LDA on r2SCAN+rVV10 geometries predicts that a free-standing (101) film of 8 cation layers cut from polar orthorhombic (Pca21) HfO2 (polar axis c, with 1 × (NH2⁻ added on the positive face and H⁺ added on the negative face) per 36 Å² cell) (remark: not checked against measurements; sensitive to the arrangement of H) has a vacuum level difference between the polar faces (positive minus negative) of 0.26 eV. r2SCAN+rVV10 gives an Al atom (in C4H10AlO; bonded to O and C, and to Si of the surface) of the adsorbed product of the step Si-H* + AlMe2(OiPr) → Si-AlMe(OiPr)* + CH4 on Si(100)-(2×1) with the dangling bond of every dimer atom saturated by one H (coverage 0.85 per nm²) (remark: the product may have lower forms) an Al–O bond length of 1.69 Å, an Al–C bond length of 1.94 Å, an adsorbate–substrate bond distance d(Al–Si) of 2.45 Å and a z coordinate relative to the highest non-hydrogen atom of the slab without adsorbate of 2.3 Å. rev-vdW-DF2 predicts that Hf(OiPr)4 adsorbed on bare Ru(0001) (coverage 0.63 per nm², intact) has a shortest Hf_ads–Ru_surf bond distance of 2.59 Å. DD-PBE0 on HSE06 geometries gives interstitial F next to interstitial O in 4H-SiC [P63mc] (4H polytype, charge 0, spin 1/2, about Cs symmetry, nucleus: Si with 1 O at 1.75 Å, 1 F at 1.80 Å and 3 C at 1.89 Å, 2.72 Å from the atom with the most spin) (remark: this charge is never the stable one; the isotropic part lacks core polarization) a ²⁹Si isotropic hyperfine coupling constant of -41.5 MHz and a b(²⁹Si) (A∥ = a + 2b) of -4.61 MHz. r2SCAN+rVV10//rev-vdW-DF2 gives H2O on Si-terminated NiSi2(111) (remark: the same calculation in rev-vdW-DF2 missed its lab check on binding energies) an adsorption free energy in the harmonic approximation at 200 °C and 10 Pa of 0.70 eV, an adsorption free energy in the harmonic approximation at 300 °C and 10 Pa of 0.91 eV and an adsorption free energy in the harmonic approximation at 400 °C and 10 Pa of 1.11 eV. optB88-vdW//r2SCAN+rVV10 predicts that the reaction [C6H4N3]* + RuO4 → [C6H4N3]O2RuO2* at a full inhibitor layer of benzotriazole (bound by benzotriazole + OH* → C6H4N3* + H2O; 2.1 per nm²), less one molecule per cell, on amorphous SiO2 with 4.1 OH per nm² (1.45 nm² cell) (remark: not checked against measurements; a higher saddle may lie on the way; an unconfirmed saddle; one patch of a glass that a learned potential made; the reference layer relaxed to a lower form; the slab has a lower form) has a transition-state energy relative to the separated reactants of 0.20 eV and a ΔE‡ (from the adsorbed state) of 0.77 eV. ωB97X-D3(BJ) predicts that gaseous AlCpH2 (name: (cyclopentadienyl)dihydridoaluminium) has a zero-point energy of 2.670 eV. r²SCAN gives an O atom (bonded to 2 Ga and 1 Zn; 2.68 Å from the defect) at interstitial H (charge -1; as H on metal; nearest metals Ga at 1.7 Å, Zn at 1.8 Å, Ga at 3.1 Å, In at 3.4 Å and In at 3.5 Å) in reduced-density amorphous InGaZnO4 (ρ = 4.75 g cm⁻³) (remark: such values missed their lab check; a learned potential made the glass; usually not the lowest form at this charge) a C_Q (e²qQ/h) of ¹⁷O of 2.76 MHz and an asymmetry ηQ of the quadrupole coupling tensor of 0.81.